First-principles data

At the rev-vdW-DF2 level, the reaction Ti(N(CH3)2)Cp(NH)* → Ti(N(CH3)2)(Cp)* + NH* on N/Ti-terminated TiN(100) shows a stretched Ti-N bond length in the TS geometry (bond breaking) of 3.55 Å, an absolute value of the transition-state imaginary frequency, frozen slab of 100 cm⁻¹, a Bader charge on the adsorbate in the transition state (net) of -0.70 e and a zero-point energy correction to the forward activation energy of -0.07 eV.